Computed values

We ran r²SCAN on a slab model of the (10-10) surface of Pd4Cu3Ga2 (thickness: approx. 7 Å, indexing: ordered cell, substitution: Ag for outermost Cu) and found that its density of states within about 0.2 eV of the Fermi energy is 0.369 states/eV per atom.

We ran r²SCAN on a bromine-on-sulfur substitution (next to 6 Pb) in Pb3Sn2S2Se3 [R3m] (12.5% Br doping) and found that its unit cell dimension a is 4.293 Å, its lattice constant c is 52.66 Å, its average nearest-neighbor distance at the 6-coordinate dopant site is 3.187 Å and its volume change per atom is 1.999 %.

When ZrV2B2(100) surface [I4/mmm] (10.2-Å-thick slab) is calculated with r²SCAN, the work function is 4.24 eV.

When TaRh(001) surface [P2/m] (18.1-Å-thick slab) is calculated with optB86b-vdW (remark: doubtful: it includes the strain energy of another functional's geometry), the surface energy γ is 2.61 J/m^2.

We ran r²SCAN on the neutral bismuth self-interstitial in La5Rh2Bi [Fmmm] (cell size N_atoms = 32) and found that its largest displacement magnitude among host-lattice atoms is 4.057 Å.

We ran WC on a tungsten-on-niobium substitution in NbMo7 [P4/mmm] (substituted fraction x = 1/4) and found that its density of states within about 0.4 eV of the Fermi energy is 0.581 states/eV per atom.

When a neutral niobium-site vacancy (site 2 of 2) in Ta4Nb2C3 [P3m1] (cell size N_atoms = 36) is calculated with r²SCAN, the mean outward relaxation of the nearest neighbours around the defect is 0.061 Å and the largest displacement magnitude among host-lattice atoms is 0.080 Å.

When CaFe2Si2(101) surface [I4/mmm] (7.2-Å-thick slab) is calculated with r²SCAN, the average nearest-neighbor distance is 2.388 Å, the film thickness measured between the outermost atomic centers is 6.305 Å and the min. internuclear distance is 2.213 Å.